Computed values

- parallel-aligned van der Waals bilayer of WSi₂N₄ with an AbBcBbA bottom layer and a BcCaCcB top layer, bottom-up stacking notation, uppercase anions, clamped-ion calculation with symmetric dual-gate doping and 300 K carriers, vacuum potentials extrapolated to the plane halfway between the outermost atoms and taken as top minus bottom: rev-vdW-DF2 with spin-orbit coupling (remark: the same calculation in r2SCAN+rVV10 missed its lab check) potential step ΔV at 3×10¹³ cm⁻² hole doping 13.6 mV, potential step ΔV at 1×10¹³ cm⁻² hole doping 42.2 mV, potential step ΔV at 0.3×10¹³ cm⁻² hole doping 93.5 mV, potential step at charge neutrality 139.2 mV, potential step ΔV at 0.3×10¹³ cm⁻² electron doping 84.4 mV, potential step ΔV at 1×10¹³ cm⁻² electron doping 40.4 mV
- 4-layer stack of InSe in AbbA BccB CaaC AbbA stacking, bottom-up stacking notation, uppercase anions, clamped-ion calculation with symmetric dual-gate doping and 300 K carriers, vacuum potentials extrapolated to the plane halfway between the outermost atoms and taken as top minus bottom: rev-vdW-DF2 (remark: the same calculation in r2SCAN+rVV10 missed its lab check) potential step ΔV at 3×10¹³ cm⁻² hole doping -19.1 mV, potential step ΔV at 1×10¹³ cm⁻² hole doping -20.8 mV, potential step ΔV at 0.3×10¹³ cm⁻² hole doping -21.7 mV, potential step at charge neutrality -22.2 mV, potential step ΔV at 0.3×10¹³ cm⁻² electron doping -25.5 mV, potential step ΔV at 1×10¹³ cm⁻² electron doping -30.5 mV
- parallel-stacked bilayer MoSe₂ in AbA BcB registry, bottom-up stacking notation, uppercase anions, clamped-ion calculation with symmetric dual-gate doping and 300 K carriers, vacuum potentials extrapolated to the plane halfway between the outermost atoms and taken as top minus bottom: rev-vdW-DF2 (remark: the same calculation in r2SCAN+rVV10 missed its lab check) potential step ΔV at 3×10¹³ cm⁻² hole doping -41.6 mV, potential step ΔV at 1×10¹³ cm⁻² hole doping -50.0 mV, potential step ΔV at 0.3×10¹³ cm⁻² hole doping -53.2 mV, potential step at charge neutrality -54.6 mV, potential step ΔV at 0.3×10¹³ cm⁻² electron doping -50.9 mV, potential step ΔV at 1×10¹³ cm⁻² electron doping -43.1 mV